First-principles data

Within SevenNet-l3i5 (machine-learned potential), orthorhombic HfTiSi4 (Amm2, orthorhombic) is found to have a lowest zone-center optical phonon frequency (negative if imaginary) of 125.3 1/cm. Within MACE-MPA-0 (machine-learned potential), orthorhombic TiSiO4 (Cmmm, orthorhombic) is found to have a lowest zone-center optical phonon frequency (negative if imaginary) of 174.6 1/cm. Zn2PI (R3m) was studied in SevenNet-0+D3(BJ) (machine-learned potential), where its lowest zone-center optical phonon frequency (negative if imaginary) equals 34.97 1/cm. HfZrSi2 (Pmc21) was studied in PET-MAD-S 1.6 (machine-learned potential), where its lowest zone-center optical phonon frequency (negative if imaginary) equals 108.7 1/cm.